Simulation summary

Q: What does GW (G0W0@r²SCAN) give for PF3 (Ama2) (+1.5% biaxial strain in the (100) plane, other dimensions held)?
A: The calculated band gap is 10.35 eV.

Task: estimate the MACE-MPA-0 (machine-learned potential) result for TiCdK₂O₄ (No. 82) (remark: doubtful: it relaxed to a cell whose proportions differ from the given one's by over 8%).
Answer: bulk modulus 40 GPa

Task: estimate the DFT (PBEsol) result for AlMo₂N (No. 194).
Answer: volume 12.6 Å³/atom

Q: What does r2SCAN meta-GGA give for RuP (Immm)?
A: The bulk modulus is 218 GPa.